First-principles data

## thallium barium bismuth oxide TlBa2BiO6 [No. 225]
r2SCAN results
modulus of elasticity in shear: 56 GPa
Young's modulus: 146 GPa

## gadolinium gold germanide GdAuGe [No. 187]
r2SCAN results
modulus of elasticity in shear: 50 GPa
Young's modulus: 128 GPa

## Ho-Au compound HoAu [No. 63]
PBE results
modulus of elasticity in shear: 18 GPa
Young's modulus: 50 GPa

## cobalt iridium boride CoIrB2 [No. 26]
r2SCAN results
modulus of elasticity in shear: 104.5 GPa
Young's modulus: 283 GPa

## thallium silver telluride TlAgTe [No. 11]
r2SCAN+rVV10 results
modulus of elasticity in shear: 8.9 GPa
Young's modulus: 24.4 GPa

## Y-Ir-Sn compound YIrSn [No. 189]
r2SCAN+rVV10 results
modulus of elasticity in shear: 46 GPa
Young's modulus: 124 GPa

## DyBO3 [C2/c]
r2SCAN+rVV10 results
modulus of elasticity in shear: 107 GPa
Young's modulus: 270 GPa

## ScTa2B2O [No. 65]
PBE results
modulus of elasticity in shear: 125.9 GPa
Young's modulus: 320 GPa